First-principles data

At the CCSD(T)//ωB97X-D3(BJ) level, dissociative electron capture by gaseous CH3CHF to give CH3CF⁻ and atomic hydrogen (parent molecule: 1-fluoroethyl radical) (remark: not checked against measurements) shows a thermodynamic threshold energy at 0 K of 3.47 eV.